CdHgMgO3 in Cc / PBEsol / energy relative to the composition-weighted average of Hg2MgO3 and Cd2MgO3 in their Cmc21 forms -2.119 meV/atom